ScGaAl2N4 (space group Cm), -4.5% uniaxial strain along [010] by PBEsol => calculated Eg (direct) 3.209 eV
rhombohedral ordered Sn0.375Si0.625 (space group R3m), (0001) in-plane biaxial strain of -2% by PBE => εzz (z normal to the (0001) plane) 0.891 %
AuSn2 (space group I4/mmm), -1.2% biaxial strain in the (001) plane by PBE (remark: doubtful: the k-mesh, or the interpolation on it, may be too coarse) => mean density of states in a window of roughly ±0.2 eV centred on EF 0.350 states/eV per atom, Fermi-surface average of vF 9.498 10⁵ m/s
trigonal HfSi2C3 (space group P3m1) by LDA (remark: doubtful: it includes the strain energy of another functional's geometry) => E_form -0.12 eV per atom
rhombohedral Zr4NbN5 (space group R-3m) by r²SCAN => volume 11.8 Å^3/atom
rhombohedral Mn2Te3 (space group R-3) by AM05 => mean density of states in a window of roughly ±0.2 eV centred on EF 0.756 states/eV per atom, maximum site-projected spin moment 2.618 Bohr magnetons
WGeSi (space group I4mm) by PBE => volume 14.6 Å^3/atom
monoclinic GeSn2N4 (space group P21/m), +3.6% shear, axes [100] and [010] by r2SCANh => calculated bandgap energy 1.72 eV
tetragonal RhCo3Ni4Al8 (space group P4/mmm) by PBEsol => mean density of states in a window of roughly ±0.4 eV centred on EF 0.504 states/eV per atom
orthorhombic Li2MnSiO4 (space group Fmm2) by PBEsol => lattice constant a 6.239 Å, unit-cell edge length b 6.248 Å, length of lattice vector c 8.500 Å, ρ 3.226 g/cm³, average nearest-neighbour interatomic distance 1.774 Å, shortest O–neighbor distance in the first coordination shell 1.651 Å
VSnS4 (space group P3m1) by MACE-MPA-0+D3(BJ) (machine-learned potential) => lowest ω_opt(Γ) (< 0 if imaginary) 11.88 cm^-1
trigonal SnReSe4 (space group P3m1), at p = 1.5 GPa by rev-vdW-DF2 => net spin moment 0.14 Bohr magnetons per atom
tetragonal ordered Sn0.2Si0.8C (space group I-4m2), +5.4% shear, axes [100] and [001] by PBE => strain energy per atom 19.78 meV atom⁻¹, shear stress 10.16 GPa
monoclinic Sb2Ga2PAs3 (space group Cm) by SevenNet-0 (machine-learned potential) (remark: without LO-TO splitting) => maximum zone-center phonon frequency (no LO-TO splitting) 331 cm^-1
NiO2, nanosheet, biaxial in-plane strain ε = +1.5% by HSE06 (remark: doubtful: the step to a band edge, which was taken from another method's bands, may not hold here) => IP 9.65 eV
NbReS4, nanosheet, biaxial in-plane strain ε = +2.4% by LDA => EA 5.09 eV